DFT results

Crystal & Case & Method & Remark & Result \\
\hline
gas-phase reaction WOI2 → WOI + I & - & ωB97M-V//PBE0-D3(BJ) & not checked against measurements & ΔrH(298 K) 309.4 kJ/mol \\
gas-phase reaction GeH3(NiPr2) → GeH4 + iPrN=CMe2 & - & CCSD(T)//PBE0-D3(BJ) & not checked against measurements & ΔH_rxn at 298 K 57.2 kJ/mol \\
the gas-phase ligand exchange ZrF4 + BH3 → ZrHF3 + BH2F & - & ωB97M-V//ωB97X-D3(BJ) & not checked against measurements & ΔrH(298 K) 68.1 kJ/mol; reaction Gibbs free energy (T = 100 °C, p = 1 bar) 59.0 kJ/mol; reaction Gibbs free energy (T = 200 °C, p = 1 bar) 56.7 kJ/mol; reaction Gibbs free energy (T = 300 °C, p = 1 bar) 54.4 kJ/mol; reaction Gibbs free energy (T = 400 °C, p = 1 bar) 52.2 kJ/mol \\
the gas-phase ligand exchange PtCl2(CO)2 + Al(CH3)3 → Pt(CH3)Cl(CO)2 + Al(CH3)2Cl & - & ωB97M-V//ωB97X-D3(BJ) & not checked against measurements & ΔrH(298 K) -110.1 kJ/mol; reaction Gibbs free energy (T = 100 °C, p = 1 bar) -114.6 kJ/mol; reaction Gibbs free energy (T = 200 °C, p = 1 bar) -115.9 kJ/mol; reaction Gibbs free energy (T = 300 °C, p = 1 bar) -117.1 kJ/mol; reaction Gibbs free energy (T = 400 °C, p = 1 bar) -118.3 kJ/mol \\
gas-phase reaction WF6 + NH3 → WF5(NH2) + HF & - & ωB97M-V//PBE0-D3(BJ) & not checked against measurements & ΔH_rxn at 298 K 45.4 kJ/mol; reaction Gibbs energy, ΔrG, at T = 298 K and p = 1 bar 41 kJ/mol; reaction Gibbs energy, ΔrG, at T = 500 K and p = 1 bar 38 kJ/mol; reaction Gibbs energy, ΔrG, at T = 700 K and p = 1 bar 35 kJ/mol \\
gas-phase reaction CH3Cl → CH3 + Cl & - & rev-vdW-DF2//PBE0-D3(BJ) & - & ΔrH(298 K) 356.5 kJ/mol \\
gas-phase reaction MoO2Cl2 + C6H5OH → MoO2(OC6H5)Cl + HCl & second reactant: a molecular model of a phenolic hydroxyl; surface modeled: an oxidised carbon mask, or a resist & PW6B95-D3(BJ)//ωB97X-D3(BJ) & not checked against measurements & ΔrH(298 K) 12.8 kJ/mol \\
gas-phase reaction AlMe2(iBu) → AlHMe2 + Me2C=CH2 & - & PBE0-D3(BJ) & not checked against measurements & ΔH_rxn at 298 K 112.6 kJ/mol; reaction entropy at 298 K and 1 bar 158 J/(mol K) \\
vapor-phase ligand metathesis of Al(CH3)2Cl with AlI3 giving Al(CH3)2I and AlClI2 & - & r2SCAN-D4//ωB97X-D3(BJ) & not checked against measurements & ΔrH(298 K) 2.6 kJ/mol \\
the gas-phase reaction VO(NMe2)3 → V(O)H(NMe2)2 + MeN=CH2 & - & r2SCAN-D4//PBE0-D3(BJ) & not checked against measurements & ΔH_rxn at 298 K 186.2 kJ/mol \\
gas-phase reaction cyclo[C(CH3)(SiI3)CHCHCHCH] → MeCp + SiI3 & - & PBE0-D3(BJ) & not checked against measurements & ΔrH(298 K) 248.5 kJ/mol; reaction entropy at 298 K and 1 bar 210 J/(mol K) \\
gas-phase reaction AlEt2Cl + HF → AlEtFCl + C2H6 & - & ωB97M-V//PBE0-D3(BJ) in PySCF & - & ΔH_rxn at 298 K -188.5 kJ/mol \\
gas-phase reaction ZrMe4 + HF → ZrMe3F + CH4 & - & ωB97M-V//PBE0-D3(BJ) & not checked against measurements & ΔH_rxn at 298 K -238.8 kJ/mol; reaction Gibbs energy, ΔrG, at T = 298 K and p = 1 bar -240 kJ/mol; reaction Gibbs energy, ΔrG, at T = 500 K and p = 1 bar -240 kJ/mol; reaction Gibbs energy, ΔrG, at T = 700 K and p = 1 bar -239 kJ/mol \\
gas-phase reaction Si(NMe2)4 + H2S → Si(NMe2)3(SH) + HNMe2 & - & CCSD(T)//PBE0-D3(BJ) & not checked against measurements & ΔH_rxn at 298 K 6.8 kJ/mol \\
gas-phase reaction MoHBr5 → MoBr4 + HBr & - & ωB97M(2)//PBE0-D3(BJ) & not checked against measurements & ΔH_rxn at 298 K -89.8 kJ/mol \\
gas-phase reaction SiH3CH2CHCH2 → CH2CHCH2 + SiH3 & - & rev-vdW-DF2//PBE0-D3(BJ) & - & ΔrH(298 K) 278.7 kJ/mol \\
gas-phase reaction CH3CH(CH3)NCCH2 → CH3CHCH2 + CH2CNH & - & ωB97M(2)//PBE0-D3(BJ) & not checked against measurements & ΔrH(298 K) 88.1 kJ/mol \\
the gas-phase ligand exchange Al(CH3)2Cl + AlH3 → AlH(CH3)Cl + AlH2(CH3) & - & CCSD(T)//ωB97X-D3(BJ) & not checked against measurements & ΔrH(298 K) 4.2 kJ/mol \\
the gas-phase reaction AsH2(CF3) → AsH + CHF3 & - & CCSD(T)//PBE0-D3(BJ) & not checked against measurements & ΔH_rxn at 298 K 106.1 kJ/mol \\
gas-phase reaction MoOF4 + Si(O)(OSiH3)2 → MoO(OSiF(OSiH3)2)F3 & second reactant: a molecular model of a silanone, which is an Si=O; surface modeled: silica & PW6B95-D3(BJ)//ωB97X-D3(BJ) & not checked against measurements; the new group bends back onto the metal, which a surface may not allow & ΔrH(298 K) -348.9 kJ/mol \\
gas-phase reaction HCOOH → H2O + CO & - & RPBE//PBE0-D3(BJ) & not checked against measurements & ΔrH(298 K) 43.7 kJ/mol \\
the gas-phase reaction Al(N(CH3)2)2(MeCp) → Al(MeCp) + CH3N(CH3)N(CH3)CH3 & - & r2SCAN+rVV10//PBE0-D3(BJ) & not checked against measurements & ΔrH(298 K) 279.5 kJ/mol \\
gas-phase reaction Al(CH3CH(CH2)CH3)2F → Al(CH3CH(CH2)CH3)(CH3)F + CH3CHCH2 & - & CCSD(T)//PBE0-D3(BJ) & not checked against measurements & ΔrH(298 K) 75.4 kJ/mol \\
gas-phase reaction HCl + Si(NH2)4 → NH3 + SiCl(NH2)3 & second reactant: a molecular model of an amino group; surface modeled: silicon nitride & PW6B95-D3(BJ)//ωB97X-D3(BJ) & not checked against measurements & ΔrH(298 K) -43.7 kJ/mol \\